Relaxed structures from a DFT study of the N vacancy at the perfect basal screw dislocation in AlN (P63mc)

They can include metastable forms and reference structures, such as a clean host or a free molecule. Learned potentials proposed many of the starting structures, and made any amorphous part.

The defect in the dipole's cell (Al288N287, charge +3), relaxed in r2SCAN:
575
Lattice="16.2484 -14.9327 1.5532 16.1962 14.9327 -1.5536 0 0 12.4276" pbc="T T T"
N 22.734 7.171 -0.65
Al 10.142 7.737 -0.594
Al 20.939 7.772 -0.479
N 20.947 9.665 -0.454
N 20.93 4.705 -0.384
Al 11.947 5.272 -0.386
N 11.936 7.173 -0.437
N 17.343 7.172 -0.369
Al 15.551 7.752 -0.358
N 15.556 9.649 -0.354
Al 11.955 10.212 -0.436
Al 17.352 10.242 -0.351
Al 20.868 2.825 -0.256
N 15.546 4.684 -0.286
Al 17.337 5.278 -0.3
N 17.342 12.138 -0.28
N 11.927 2.2 -0.171
Al 15.558 12.713 -0.247
N 17.32 2.191 -0.141
Al 15.528 2.786 -0.144
N 15.552 -0.299 0.107
N 20.888 -0.325 0.117
Al 17.33 0.293 0.07
Al 22.56 0.36 0.07
Al 11.956 0.294 0.155
N 3.769 2.199 0.186
Al 15.549 -2.197 0.257
Al 20.938 -2.227 0.344
Al 25.057 0.324 0.282
Al 29.067 2.805 0.256
N 11.96 -2.795 0.36
N 10.199 -0.301 0.353
N 22.752 -2.77 0.548
Al 10.177 -2.185 0.509
N 25.344 2.194 0.48
Al 7.439 2.789 0.513
N 10.16 -5.269 0.64
Al 22.731 -4.684 0.601
N 7.435 4.689 0.575
Al 25.437 5.264 0.653
N 26.401 -5.29 0.937
Al 6.542 -4.665 0.939
N 9.21 7.17 0.932
Al 23.645 7.77 0.883
N 6.529 -2.768 0.967
Al 26.434 -2.225 1.034
Al 23.593 2.825 1.048
N 23.641 4.693 0.979
Al 9.219 5.263 0.951
N 20.036 7.183 1.092
Al 12.853 7.743 1.125
N 12.86 9.639 1.112
Al 20.04 10.253 1.118
N 28.203 -2.821 1.204
Al 4.74 -2.197 1.179
N 9.177 2.196 1.23
N 12.853 4.688 1.191
Al 20.023 5.296 1.175
N 14.645 7.167 1.193
Al 18.241 7.765 1.177
N 18.246 9.658 1.193
Al 14.657 10.226 1.2
N 26.472 -0.335 1.257
Al 6.483 0.327 1.308
N 20.001 2.19 1.34
N 18.239 4.687 1.259
Al 14.647 5.269 1.253
N 14.652 12.124 1.283
Al 18.243 12.731 1.284
N 4.721 -0.3 1.38
N 14.629 2.194 1.427
Al 12.84 2.79 1.37
Al 18.21 2.792 1.391
N 31.806 -0.319 1.471
Al 1.146 0.293 1.48
Al 28.21 0.287 1.453
N 18.24 -0.304 1.649
Al 14.647 0.293 1.643
Al 20.005 0.302 1.644
N 14.641 -12.759 1.7
Al 18.24 -12.14 1.71
N 12.87 -0.3 1.724
N 14.654 -2.792 1.828
Al 18.239 -2.204 1.813
N 23.826 -0.259 1.819
N 28.127 2.177 1.772
Al 4.68 2.805 1.781
N 18.244 -10.243 1.851
Al 14.659 -9.651 1.878
Al 20.038 -9.647 1.928
N 14.646 -7.764 1.928
Al 18.24 -7.17 1.93
N 18.244 -5.274 1.912
Al 14.649 -4.685 1.919
N 20.038 -2.793 1.9
Al 12.863 -2.195 1.884
Al 9.222 0.278 1.898
N 6.435 2.182 1.937
N 12.86 -10.256 1.958
N 20.037 -7.751 2.007
Al 12.853 -7.17 2.01
N 12.857 -5.282 2.011
Al 20.034 -4.693 1.975
Al 26.356 2.803 2.006
N 9.24 -2.773 2.109
Al 23.693 -2.225 2.104
Al 6.496 5.264 2.116
N 9.242 -7.776 2.198
Al 23.661 -7.185 2.217
N 23.678 -5.27 2.167
Al 9.249 -4.669 2.208
N 26.358 4.669 2.176
N 7.458 -5.266 2.466
Al 25.47 -4.709 2.465
N 25.469 -2.796 2.529
Al 7.459 -2.181 2.51
N 10.157 4.687 2.548
Al 22.721 5.292 2.545
N 22.735 7.177 2.464
Al 10.135 7.743 2.498
Al 20.939 7.775 2.63
N 3.833 -2.786 2.732
N 7.503 -0.286 2.717
N 22.667 2.175 2.688
N 20.935 4.697 2.725
Al 11.946 5.272 2.718
N 11.932 7.173 2.667
N 17.342 7.171 2.738
Al 15.549 7.751 2.746
N 15.552 9.647 2.75
N 20.948 9.667 2.654
Al 11.958 10.204 2.658
Al 29.121 -2.227 2.793
Al 10.153 2.797 2.772
N 15.547 4.682 2.821
Al 17.337 5.277 2.807
Al 17.347 10.243 2.754
N 17.337 12.14 2.827
Al 25.499 0.253 2.897
N 11.929 2.195 2.937
Al 20.893 2.807 2.855
Al 15.552 12.719 2.856
N 2.036 -0.303 3.005
N 29.126 -0.325 2.963
Al 3.818 0.308 2.985
Al 30.903 0.282 3.036
N 17.321 2.191 2.967
Al 15.53 2.785 2.963
N 17.338 -12.743 3.241
N 15.554 -0.3 3.214
N 20.972 -0.31 3.218
Al 17.332 0.293 3.178
Al 22.718 0.329 3.231
Al 15.558 -12.145 3.273
Al 11.957 0.292 3.262
N 3.772 2.199 3.294
Al 29.059 2.782 3.341
N 15.55 -10.255 3.414
Al 17.347 -9.652 3.413
N 17.345 -2.791 3.376
Al 15.55 -2.198 3.364
Al 20.947 -2.215 3.445
N 20.947 -10.229 3.48
Al 11.956 -9.653 3.544
N 17.34 -7.76 3.477
Al 15.546 -7.169 3.482
N 15.549 -5.277 3.474
N 20.957 -5.273 3.542
Al 17.34 -4.687 3.456
N 11.96 -2.798 3.468
N 10.199 -0.3 3.46
N 11.946 -7.768 3.574
Al 20.946 -7.177 3.575
Al 11.955 -4.688 3.572
N 22.748 -2.778 3.637
Al 10.177 -2.185 3.616
N 25.401 2.128 3.572
Al 7.44 2.789 3.619
N 22.744 -7.763 3.745
Al 10.153 -7.17 3.737
N 10.159 -5.276 3.747
Al 22.745 -4.693 3.693
N 7.434 4.688 3.68
Al 25.437 5.268 3.772
N 26.396 -5.279 4.022
Al 6.543 -4.667 4.045
N 9.207 7.168 4.032
Al 23.646 7.776 3.993
N 6.53 -2.77 4.074
Al 26.434 -2.276 4.131
Al 23.633 2.793 4.133
N 23.653 4.675 4.083
Al 9.219 5.262 4.052
N 20.036 7.18 4.199
Al 12.853 7.741 4.225
N 12.857 9.637 4.218
Al 20.039 10.254 4.224
N 28.211 -2.835 4.311
Al 4.741 -2.198 4.286
N 26.502 -0.391 4.31
N 9.178 2.199 4.34
N 12.853 4.687 4.297
Al 20.025 5.291 4.279
N 14.645 7.166 4.3
Al 18.241 7.764 4.283
N 18.245 9.658 4.298
Al 14.654 10.225 4.301
Al 6.485 0.328 4.417
N 20.005 2.186 4.443
N 18.241 4.685 4.366
Al 14.648 5.268 4.36
N 14.646 12.124 4.391
Al 18.24 12.731 4.389
N 4.724 -0.301 4.49
Al 28.237 0.256 4.539
N 14.631 2.194 4.535
Al 12.842 2.789 4.476
Al 18.215 2.789 4.496
N 31.79 -0.313 4.568
Al 1.134 0.292 4.582
N 18.254 -0.304 4.747
Al 20.028 0.296 4.732
N 14.644 -12.752 4.805
Al 18.242 -12.14 4.818
N 12.872 -0.298 4.832
Al 14.65 0.293 4.75
N 14.655 -2.791 4.936
Al 18.245 -2.204 4.917
N 23.749 -0.318 4.942
N 28.138 2.152 4.888
Al 4.68 2.805 4.889
N 18.246 -10.243 4.957
Al 14.655 -9.658 4.986
Al 20.039 -9.647 5.034
N 14.645 -7.767 5.036
Al 18.241 -7.17 5.036
N 18.246 -5.274 5.017
Al 14.65 -4.685 5.026
N 20.043 -2.792 5
Al 12.864 -2.194 4.991
Al 9.223 0.281 5.006
N 6.437 2.185 5.046
N 12.855 -10.266 5.069
N 20.037 -7.752 5.112
Al 12.853 -7.171 5.118
N 12.858 -5.282 5.12
Al 20.037 -4.693 5.076
Al 26.372 2.749 5.113
N 9.24 -2.772 5.215
Al 23.667 -2.236 5.206
Al 6.496 5.264 5.221
N 9.242 -7.775 5.314
Al 23.659 -7.186 5.32
N 23.67 -5.272 5.274
Al 9.25 -4.668 5.314
N 26.349 4.623 5.298
Al 25.464 -4.711 5.544
N 7.46 -5.262 5.575
N 25.457 -2.796 5.635
Al 7.459 -2.18 5.616
Al 22.722 5.286 5.644
N 22.734 7.173 5.569
Al 10.139 7.73 5.588
N 10.153 4.7 5.659
Al 20.939 7.773 5.736
N 3.83 -2.785 5.84
N 7.504 -0.285 5.825
Al 25.456 0.115 5.755
N 22.675 2.175 5.79
N 20.937 4.694 5.831
Al 11.948 5.271 5.823
N 11.935 7.171 5.77
N 17.343 7.171 5.845
N 20.947 9.666 5.76
Al 11.949 10.203 5.754
Al 29.111 -2.235 5.898
Al 10.151 2.804 5.881
N 15.548 4.682 5.928
Al 17.34 5.276 5.914
Al 15.551 7.752 5.851
N 15.553 9.65 5.854
Al 17.349 10.243 5.859
N 17.334 12.14 5.935
N 11.928 2.202 6.045
Al 20.896 2.804 5.954
Al 15.548 12.716 5.956
N 2.03 -0.302 6.11
N 29.113 -0.335 6.086
Al 3.814 0.308 6.09
Al 30.892 0.28 6.133
N 17.327 2.19 6.075
Al 15.534 2.784 6.07
N 17.34 -12.743 6.347
N 15.561 -0.298 6.32
N 20.939 -0.312 6.327
Al 17.345 0.292 6.281
Al 22.68 0.317 6.335
Al 15.559 -12.148 6.372
Al 11.957 0.296 6.37
N 3.77 2.199 6.402
Al 29.075 2.787 6.433
N 15.553 -10.255 6.521
Al 17.348 -9.652 6.519
N 17.35 -2.787 6.483
Al 15.554 -2.196 6.47
N 20.947 -10.229 6.588
Al 11.953 -9.664 6.649
N 17.342 -7.759 6.584
Al 15.549 -7.168 6.586
N 15.552 -5.276 6.58
N 20.947 -5.275 6.648
Al 17.344 -4.685 6.562
N 11.961 -2.794 6.574
Al 20.94 -2.213 6.553
N 10.199 -0.298 6.568
N 11.94 -7.775 6.682
Al 20.942 -7.177 6.68
Al 11.956 -4.682 6.678
Al 10.177 -2.183 6.722
Al 7.442 2.796 6.728
N 22.741 -7.765 6.849
Al 10.154 -7.157 6.843
Al 22.729 -4.696 6.794
N 22.737 -2.791 6.751
N 25.36 2.051 6.8
N 7.439 4.702 6.79
N 10.161 -5.268 6.854
Al 25.434 5.292 6.872
N 26.394 -5.299 7.105
Al 23.643 7.777 7.099
Al 6.542 -4.664 7.152
N 6.528 -2.768 7.181
Al 26.406 -2.257 7.236
Al 23.595 2.824 7.245
N 23.654 4.688 7.191
Al 9.223 5.282 7.167
N 9.214 7.212 7.151
N 20.038 7.178 7.306
Al 12.858 7.737 7.322
N 12.863 9.635 7.313
Al 20.039 10.254 7.331
N 28.186 -2.83 7.421
Al 4.74 -2.196 7.393
N 26.422 -0.379 7.362
N 9.178 2.203 7.448
N 12.85 4.7 7.409
Al 20.03 5.288 7.387
N 14.646 7.167 7.406
Al 18.242 7.763 7.39
N 18.245 9.658 7.404
Al 14.663 10.231 7.402
Al 6.484 0.332 7.521
N 18.244 4.686 7.475
Al 14.65 5.269 7.466
N 14.632 12.137 7.496
Al 18.24 12.732 7.495
N 4.723 -0.299 7.596
Al 28.167 0.275 7.619
N 14.628 2.197 7.639
N 20.017 2.19 7.556
Al 12.84 2.797 7.585
Al 18.221 2.789 7.604
N 31.782 -0.316 7.668
Al 1.133 0.292 7.685
Al 20.031 0.299 7.846
N 14.651 -12.755 7.91
Al 18.24 -12.14 7.924
N 12.872 -0.297 7.938
N 18.256 -0.301 7.861
Al 14.648 0.295 7.854
N 14.656 -2.79 8.041
Al 18.245 -2.201 8.027
N 23.641 -0.303 8.012
N 28.149 2.176 7.974
Al 4.679 2.805 7.995
N 18.245 -10.243 8.065
Al 14.66 -9.654 8.089
Al 20.038 -9.646 8.142
N 14.647 -7.764 8.142
Al 18.241 -7.168 8.143
N 18.248 -5.272 8.126
Al 14.651 -4.683 8.131
N 20.046 -2.787 8.117
Al 12.864 -2.193 8.097
Al 9.223 0.283 8.114
N 12.862 -10.26 8.173
N 20.038 -7.75 8.222
Al 12.857 -7.164 8.219
N 12.859 -5.278 8.223
Al 20.038 -4.689 8.186
N 6.437 2.189 8.151
Al 26.43 2.866 8.231
N 9.239 -2.771 8.322
Al 23.658 -2.208 8.306
Al 25.209 0.65 8.33
Al 6.494 5.263 8.333
N 9.241 -7.76 8.415
Al 23.641 -7.195 8.427
N 23.636 -5.288 8.381
Al 9.249 -4.666 8.421
N 26.371 4.702 8.388
Al 25.411 -4.77 8.58
N 7.457 -5.261 8.682
N 25.421 -2.857 8.694
Al 7.459 -2.178 8.722
N 22.738 7.171 8.679
Al 10.133 7.783 8.712
N 10.156 4.706 8.763
Al 22.73 5.284 8.764
Al 20.941 7.773 8.842
N 3.83 -2.784 8.945
N 7.503 -0.283 8.931
N 22.691 2.168 8.919
N 20.945 4.692 8.942
Al 11.942 5.291 8.932
N 11.924 7.214 8.88
N 20.948 9.666 8.866
Al 12.032 10.164 8.881
Al 29.092 -2.239 8.993
Al 10.152 2.808 8.987
N 15.547 4.684 9.034
Al 17.337 5.278 9.019
N 17.341 7.173 8.95
Al 15.549 7.754 8.958
N 15.548 9.653 8.96
Al 17.348 10.243 8.966
N 17.333 12.142 9.039
Al 20.904 2.802 9.073
Al 15.549 12.717 9.067
N 2.027 -0.302 9.214
N 29.051 -0.326 9.191
Al 3.812 0.308 9.196
Al 30.91 0.276 9.222
N 11.926 2.202 9.151
N 17.321 2.191 9.177
Al 15.53 2.787 9.175
N 15.553 -0.298 9.425
Al 17.331 0.294 9.384
N 17.335 -12.745 9.456
Al 15.557 -12.147 9.476
N 20.953 -0.306 9.465
Al 11.957 0.296 9.475
Al 22.703 0.31 9.487
N 3.769 2.199 9.508
Al 29.073 2.821 9.517
N 15.55 -10.257 9.631
Al 17.347 -9.652 9.626
N 17.346 -2.789 9.588
Al 15.551 -2.196 9.576
N 20.947 -10.229 9.696
Al 11.973 -9.627 9.747
N 17.34 -7.759 9.69
Al 15.548 -7.166 9.693
N 15.55 -5.275 9.686
Al 17.342 -4.685 9.669
N 11.961 -2.796 9.68
Al 20.944 -2.21 9.671
N 10.199 -0.299 9.674
N 25.457 2.058 9.716
N 11.95 -7.752 9.786
Al 20.943 -7.172 9.79
N 20.957 -5.266 9.76
Al 11.957 -4.685 9.785
Al 10.178 -2.184 9.829
Al 7.442 2.794 9.835
Al 22.74 -4.675 9.918
N 22.759 -2.753 9.877
N 7.439 4.699 9.897
N 22.74 -7.765 9.963
Al 10.154 -7.158 9.952
N 10.16 -5.269 9.961
Al 25.445 5.282 9.992
N 26.386 -5.125 10.242
N 9.215 7.211 10.244
Al 23.646 7.779 10.206
Al 6.542 -4.662 10.259
Al 26.381 -2.913 10.273
N 6.528 -2.766 10.287
N 23.67 4.658 10.301
Al 9.221 5.283 10.268
Al 23.655 2.773 10.366
N 20.035 7.181 10.41
Al 20.039 10.253 10.437
N 28.202 -2.835 10.523
Al 4.74 -2.196 10.499
N 12.85 4.699 10.508
Al 20.023 5.294 10.49
N 14.647 7.169 10.513
Al 12.858 7.739 10.454
Al 18.24 7.765 10.496
N 12.871 9.638 10.451
N 18.244 9.659 10.51
Al 14.671 10.227 10.525
Al 6.483 0.33 10.628
N 9.177 2.2 10.551
N 18.238 4.689 10.579
Al 14.649 5.27 10.573
N 14.648 12.127 10.603
Al 18.241 12.731 10.602
N 4.722 -0.299 10.701
N 14.628 2.197 10.746
N 19.995 2.192 10.658
Al 12.839 2.796 10.688
Al 18.206 2.795 10.707
N 31.774 -0.31 10.774
Al 1.133 0.293 10.792
Al 28.533 0.399 10.797
Al 19.987 0.305 10.943
N 14.633 -12.765 11.02
Al 18.24 -12.139 11.031
N 12.871 -0.298 11.045
N 18.231 -0.305 10.963
Al 14.647 0.295 10.962
N 14.655 -2.789 11.148
Al 18.239 -2.205 11.133
N 28.144 2.165 11.089
Al 4.679 2.805 11.102
N 18.245 -10.243 11.172
Al 14.663 -9.648 11.199
Al 20.038 -9.645 11.249
N 14.647 -7.762 11.25
N 18.244 -5.274 11.232
Al 14.651 -4.683 11.239
N 20.039 -2.796 11.22
Al 12.863 -2.193 11.204
Al 9.222 0.28 11.219
N 12.86 -10.251 11.276
N 20.037 -7.749 11.328
Al 12.856 -7.163 11.334
Al 18.239 -7.169 11.251
N 12.858 -5.278 11.334
Al 20.034 -4.694 11.293
N 23.811 -0.281 11.285
N 6.435 2.186 11.256
Al 26.342 2.717 11.312
N 9.239 -2.771 11.429
Al 23.702 -2.184 11.441
Al 6.496 5.263 11.441
N 9.242 -7.767 11.527
Al 23.645 -7.188 11.538
N 23.658 -5.275 11.5
Al 9.25 -4.666 11.529
N 26.364 4.615 11.485
N 7.458 -5.26 11.788
Al 7.459 -2.179 11.83
Al 25.422 -4.755 11.861
N 25.475 -2.799 11.859
N 10.154 4.698 11.865
Al 22.722 5.283 11.859
N 7.502 -0.284 12.037
N 22.641 2.188 12.011
N 3.831 -2.785 12.051
Al 29.113 -2.246 12.118
Al 10.15 2.803 12.091
N 2.028 -0.302 12.319
N 29.136 -0.341 12.317
Al 3.814 0.308 12.302
Al 30.943 0.279 12.38
N 17.333 -12.744 12.561
Al 15.555 -12.147 12.59
N 15.549 -10.257 12.735
Al 17.347 -9.653 12.733
N 17.345 -2.789 12.697
N 20.947 -10.228 12.801
N 17.34 -7.76 12.798
Al 15.549 -7.166 12.802
N 15.55 -5.275 12.794
Al 17.341 -4.685 12.777
Al 11.951 -9.658 12.861
N 11.942 -7.772 12.893
Al 20.944 -7.175 12.898
N 20.951 -5.27 12.866
Al 11.956 -4.683 12.893
N 22.743 -7.764 13.07
Al 10.154 -7.158 13.06
